DFT results

| Compound | Symmetry | Method | Remark | ω_max(Γ) [cm⁻¹] |
|---|---|---|---|---|
| Pb₂TmSbO₆ | C2/m | DFT (r2SCAN) | has imaginary modes; without LO-TO splitting | 751 |
| SnBrCl | Pnma | r2SCAN+rVV10 | without LO-TO splitting | 222 |
| La3In5S12 | Ia-3d | r2SCAN+rVV10 | without LO-TO splitting | 374 |
| TaMoN | P4/nmm | DFT (r2SCAN) | without LO-TO splitting | 601 |